{"compound": "monoclinic MgH4ZnO4", "space_group": "#10", "system": "two-dimensional structure, 1-layer slab", "method": "LDA", "energy of formation [eV/atom]": -1.69}
{"compound": "cubic BaSrZrTiO6", "space_group": "#216", "method": "r2SCAN", "remark": "doubtful: it includes the strain energy of another functional's geometry", "energy of formation [eV/atom]": -3.48}
{"compound": "Si3GeO8", "space_group": "P3m1", "method": "revPBE+D3(BJ)", "energy of formation [eV/atom]": -2.30}
{"compound": "Ti2Co3Ga", "space_group": "P63/mmc", "method": "LDA", "remark": "doubtful: it includes the strain energy of another functional's geometry", "energy of formation [eV/atom]": -0.45}